First-principles data

a collision-limit estimate on PBE0-D3(BJ) gives the gas-phase reaction Cu(hfac)2(NHMe2) → Cu(hfac)2 + HNMe2 (hfac: hexafluoroacetylacetonato) (remark: not checked against measurements) a log10 of an upper bound on the high-pressure rate constant in s⁻¹ (200 °C) of 9.6, a log10 of an upper bound on the high-pressure rate constant in s⁻¹ (300 °C) of 11.1 and a log10 of an upper bound on the high-pressure rate constant in s⁻¹ (400 °C) of 12.1.